DFT results

La2GaAlO6 (space group R-3) was studied in PBE, where its cell parameter a equals 5.505 Å and its cell length c equals 13.33 Å.
Within PBE+D3(BJ), Ga4Se3S (space group P3m1) (under +2% of biaxial strain in the (0001) plane) is found to have a cell parameter a of 3.813 Å and a cell length c of 15.55 Å.